Simulation summary

SnHgAg<sub>2</sub>STe<sub>3</sub> (space group Cm)
functional: TM
formation energy: -0.08 eV per atom

AlIn<sub>3</sub>As<sub>3</sub>Sb (space group Pm)
functional: r2SCAN
formation energy: -0.36 eV per atom

NbPt2Ni (space group I-4m2)
functional: LDA
formation energy: -0.55 eV per atom

SbAlPAs (space group Cc)
functional: PBEsol
formation energy: -0.08 eV per atom

GaZn<sub>2</sub>Ti<sub>3</sub> (space group Cmmm)
functional: PBEsol
formation energy: -0.34 eV per atom

HfK<sub>2</sub>Cl<sub>4</sub>Br<sub>2</sub> (space group I4/m)
functional: PET-OMAD-S (machine-learned potential)
formation energy: -1.92 eV per atom

InAl<sub>2</sub>Co<sub>4</sub>Ge (space group Pmmm)
functional: HSE06
remark: doubtful
formation energy: -0.17 eV per atom

RhRu<sub>6</sub>Ti (space group Fm-3m)
functional: PBEsol
formation energy: -0.08 eV per atom

TiV2WN4 (space group P3m1)
functional: rev-vdW-DF2
formation energy: -1.24 eV per atom

SrHg2In2 (space group I4/mmm)
functional: HSE06
formation energy: -0.40 eV per atom

Ba<sub>6</sub>Te<sub>2</sub>S<sub>3</sub>Se (space group C2)
functional: LDA
remark: doubtful: it includes the strain energy of another functional's geometry
formation energy: -2.00 eV per atom

AlAgSr<sub>2</sub> (space group Fm-3m)
functional: r2SCAN
formation energy: -0.15 eV per atom

Ga<sub>2</sub>Au<sub>2</sub>MgSr (space group P-3m1)
functional: HSE06
formation energy: -0.60 eV per atom

Na<sub>2</sub>KRbSeS (space group Imm2)
functional: PBEsol
formation energy: -1.08 eV per atom

VWS2Te2 (space group P-6m2)
functional: rVV10
formation energy: -0.42 eV per atom

Pb4SSeTe2 (space group R3m)
functional: r2SCAN
formation energy: -0.44 eV per atom